Task: estimate the r2SCAN+rVV10 result for a surface Y atom (bonded to 5 O, and to O of the adsorbate; 1.2 Å below the adsorbate-free surface's top heavy atom) beside the adsorbed product of the step OH* + CF3COOH → O2CCF3* + H2O on hydroxylated (111) surface of bixbyite-type Y<sub>2</sub>O<sub>3</sub> with a bridging OH coverage of 3.1 nm⁻² (adsorbate coverage of 0.52 per nm²) (remark: the product may have lower forms).
Answer: shortest Y–O bond length 2.16 Å, d<sub>max</sub>(Y–O) 2.44 Å and length of the Y-O bond to the adsorbed species 2.62 Å

Task: estimate the HSE06 (partly with r2SCAN force constants) + T-matrix result for Pb<sub>Mg</sub> in B1 MgO (charge state +2) (remark: not checked against measurements; the defect's scattering is probably a little low; a charged defect's resonance can depend on the cell's size).
Answer: lowest phonon scattering resonance frequency (sharp or broad) from phase-shift analysis 3.7 THz

Q: What does DFT (r2SCAN) give for a free-standing 0.56 nm diameter [2-1-10] nanowire of Cu2Al3 (space group P-3m1) (7 atoms per repeat, as Al4Cu3, 300 K, current along the wire) (remark: not checked against measurements; very sensitive to the Fermi level)?
A: The ballistic conductance is 2.40 G₀, the G<sub>ballistic</sub>/A is 0.751 ×10¹⁵ S/m², the per-area ballistic conductance ratio (G/A)/(G/A)_bulk is 1.37 and the electrical conductivity normalized to the bulk value for the same constant relaxation time is 1.21.

Q: What does RPBE//rev-vdW-DF2 give for C2H2 adsorbed on Ir(100) (remark: the same calculation in rev-vdW-DF2 missed its lab check)?
A: The E<sub>ad</sub> (negative = bound) is -2.96 eV and the formation energy relative to CH<sub>4</sub>(g) and H<sub>2</sub>(g) is 1.58 eV.

Q: What does rev-vdW-DF2 give for the band of the antisymmetric deformation of CH3 bonded to three Ru (2 modes per cell) at the reacting site after the step AlMe2(OiPr) → AlMe(OiPr)* + Me* on clean Ru(0001) (lateral cell size 1.0 nm²) (remark: not checked against measurements; the product may have lower forms)?
A: The IR band intensity per simulation cell (electric field along the surface normal) is 0.1 km/mol.

Task: estimate the LAK on r2SCAN geometries result for an O atom (bonded to 1 Ga and 2 Zn; 3.13 Å from the defect) at interstitial H (charge -1; as H on metal; nearest metals Zn at 1.7 Å, Ga at 1.7 Å, Ga at 2.7 Å, Zn at 2.8 Å and Zn at 3.1 Å) in non-crystalline Ga-Zn oxide of metal composition Ga:Zn = 1:2 (remark: such values missed their lab check; a learned potential made the glass; usually not the lowest form at this charge).
Answer: ¹⁷O quadrupole coupling constant (C_Q) 5.06 MHz

Task: estimate the rev-vdW-DF2 result for the reaction Ti(CH3)2(Cp)* → Ti(CH3)(Cp)* + CH3* on Si-terminated TiSi(210) (axes b < c < a) (remark: this method puts whole depositions too far uphill).
Answer: ΔE of reaction with adsorbates at infinite separation -0.21 eV

Task: estimate the PBEsol at r2SCAN's lattice result for C on As's site next to interstitial H in CuAu-I ordered InGaAs2 (space group P-4m2) (In and Ga in alternate (001) planes (the real alloy is mostly random), charge 0, Cs symmetry, local vibrational mode: the 3rd highest of 6, a bend or wag of H across its bond to C) (remark: the structure may be metastable in r2SCAN).
Answer: harmonic mode frequency ω (64-site supercell, Brillouin zone sampled at one point) 731 cm⁻¹